According to PET-OMat-S (machine-learned potential), a neutral vacant barium site (next to 7 Zn) in Zn3AgBa4 (Pmm2) (32-atom cell, from the pure elements) has an E_form of 1.14 eV. According to PET-OMat-S (machine-learned potential), Cu2TlKCl4 (I222) has a lowest optical phonon frequency at Γ (imaginary shown as negative) of 27.82 cm⁻¹. According to HSE12s, a (11-20)-oriented surface of MoVTi2C4 (R3m) (4.5 Å film) (remark: doubtful: it includes the strain energy of another functional's geometry) has a surface formation energy of 3.57 J/m². According to DFT-r2SCAN, VNbIn2O8 (I-4) has a cell volume per atom of 11.3 Å^3/atom. According to mBEEF, AgSbS (Pnma) (remark: doubtful: it includes the strain energy of another functional's geometry) has a formation energy of -0.15 eV/atom. According to DFT-r2SCAN, Co2Pt2Cu3 (C2/m) has a formation energy of -0.02 eV/atom. At the DFT-PBEsol level, AlNa2F5 (C2/m) (remark: doubtful: it relaxed to a cell whose proportions differ from the given one's by over 8%) shows a cell volume per atom of 12.3 Å^3/atom. At the DFT-r2SCAN level, a (110)-oriented surface of AlRhRuNb (P4mm) (4.2 Å film) shows an avg. NN distance rNN of 2.548 angstrom, a slab thickness between the outermost nuclei of 2.267 angstrom and a shortest nearest-neighbor distance of 2.530 angstrom.